α-quartz O$_2$Si [P3$_2$21, #154], Cu on the Si site (CuSi), charge +1, spin 2, about C2 symmetry, nucleus: O with 1 Si at 1.69 Å and 1 Cu at 1.98 Å, 1.98 Å from the atom with the most spin, mean of 2 alike
functional: HSE06
remark: a lower, rearranged state exists
¹⁷O A$_{iso}$: -17.1 MHz
¹⁷O axial hyperfine parameter b with A∥ = a + 2b: -31.3 MHz
oxygen-17 quadrupole coupling constant (QCC): -13.8 MHz
EFG asymmetry parameter η: 0.47
spin density integrated over the atom's Voronoi cell: 0.913 electrons
s-projected spin magnetization within the atom's PAW sphere: 0.015 electrons

o-HfO$_2$ [Pca2$_1$, #29], complex formed by a vacancy on the Hf sublattice and a vacancy on the O sublattice (VHf–VO), charge -1, spin 1/2, on the O site with 3 Hf at a mean 2.10 Å, about C1 symmetry, nucleus: O with 3 Hf at 2.08 to 2.71 Å and 1 O at 2.22 Å, with the most spin
functional: r2SCAN on HSE06 geometries
remark: this charge is never the stable one; the electron may be partly the host's own; in a test radical the isotropic part was over 25% off the all-electron value
¹⁷O A$_{iso}$: -81.4 MHz
¹⁷O axial hyperfine parameter b with A∥ = a + 2b: -102 MHz